DFT results

Task: estimate the transition-state theory on rev-vdW-DF2//r2SCAN+rVV10 (no better than guessing on published processes) result for the initial uptake of Mo(CO)6 with no inhibitor on clean Mo(110) compared with amorphous SiO2 with an OH density of 4.1 nm⁻² (precursor at 10 Pa) (remark: this method missed its lab check on sticking probabilities; first steps on ideal surfaces, not a film's selectivity; one patch of a glass that a learned potential made; the slab has a lower form; this approach missed its lab check on selectivity; uptake on Mo(110) may be too high).
Answer: log10 of the uptake rate ratio of Mo(110) to SiO2 at 150 °C 11.6, log10 of the uptake rate ratio of Mo(110) to SiO2 at 250 °C 10.3 and log10 of the uptake rate ratio of Mo(110) to SiO2 at 350 °C 9.3